PBE0-D3(BJ) gives the gas-phase reaction AlH(NMe2)2 → Al(NMe2)2 + H (remark: not checked against measurements) a bond-breaking enthalpy at 298 K of 345.0 kJ mol⁻¹ and a ΔS(298 K, 1 bar) for the reaction of 117 J/(mol K).

PBE0-D3(BJ) predicts that the gas-phase reaction Hf(NMe2)3(hfac) → Hf(NMe2)3 + hfac (hfac: hexafluoroacetylacetonato) (remark: not checked against measurements) has a bond-breaking enthalpy at 298 K of 536.7 kJ mol⁻¹ and a ΔS(298 K, 1 bar) for the reaction of 231 J/(mol K).

ωB97M-V//PBE0-D3(BJ) predicts that the gas-phase reaction Cu(OAc)2 → Cu(OAc) + OAc (remark: not checked against measurements) has a bond-breaking enthalpy at 298 K of 352.6 kJ mol⁻¹, a free energy change ΔG for the reaction at 298 K, 1 bar of 295 kJ mol⁻¹, a free energy change ΔG for the reaction at 500 K, 1 bar of 255 kJ mol⁻¹ and a free energy change ΔG for the reaction at 700 K, 1 bar of 215 kJ mol⁻¹.

ωB97M(2)//PBE0-D3(BJ) gives the gas-phase reaction Rh(allyl)(CO)3 → Rh(allyl)(CO)2 + CO (remark: not checked against measurements) a bond-breaking enthalpy at 298 K of 51.7 kJ mol⁻¹.